DFT results

Q: What does DFT-r2SCAN give for cubic HfPdGe (F-43m, No. 216)?
A: The formation energy is -0.78 eV/atom.

Task: estimate the DFT-r2SCAN result for monoclinic Ag₃GaSiO₅ (C2/c, No. 15).
Answer: volume 13.8 Å³/atom

Task: estimate the DFT-HSE06 result for monoclinic ZrTa₂O₆ (P2₁/c, No. 14).
Answer: calculated least direct gap 1.23 eV, density 8.41 g/cm³ and energy above competing phases 56 meV/atom

Task: estimate the DFT-r2SCAN result for BaSm2Mn2Sb4 (I-42d).
Answer: bulk modulus 43 GPa

Task: estimate the r2SCAN+rVV10 result for trigonal Ga₄Se₃S (P3m1, No. 156).
Answer: formation energy -0.69 eV/atom

Q: What does r2SCAN+rVV10 give for triclinic Zn₂InO₄ (P-1, No. 2)?
A: The volume is 12.8 Å³/atom.

Task: estimate the DFT-r2SCAN result for the (10-10) face of ximengite (bismuth orthophosphate).
Answer: surface energy 0.56 J/m2

Q: What does PBEsol+DMFT at 600 K with a fixed double counting give for Cr3Ru4Zn (Im-3m) (double counting: fixed, bands: pbesol, kelvin: 600)?
A: The magnetic ions' share of the states at the poorer edge of the gap by DMFT, taken as 0 if there is no gap or a wide band sets it is 0.00 %.